Simulation summary

Task: estimate the strained cells' levels (r²SCAN, without spin-orbit coupling) result for monoclinic S2 Sb2 Te1 (space group C2/m, no. 12).
Answer: conduction-band deformation potential 3.0 eV

Q: What does Meep, on r²SCAN with the gap of HSE06 give for MgCd2ZnTe4 (space group I-4)?
A: The wire grid polarizer contrast ratio at 248 nm is 44.0 dB and the transmission of the wire grid at 248 nm is 38 %.

Q: What does r²SCAN give for Ti3ZnC2 MAX phase?
A: The mean atomic volume is 12.6 Å³ per atom.

Q: What does an optimally tuned hybrid (PBE-based) give for rhombohedral O2 Rb1 Sc1 (space group R-3m, no. 166)?
A: The tuned short-range exact-exchange mixing parameter is 25.6 % and the Wannier spread Ω of the orbital used for tuning is 1.26 Å².